DFT results

Crystal  Space group  Functional  Calculated electronic band gap [eV]
orthorhombic TiWO5  Pmn21  PBE  1.00